Within r²SCAN, YLaO₃ [C2/m, No. 12] (biaxially strained by -3% in the (001) plane, cell otherwise fixed) is found to have an average nearest-neighbor distance of 2.262 Å, a shortest O–neighbor distance in the first coordination shell of 2.140 Å and a maximum distance from O to its first-shell neighbors of 2.971 Å.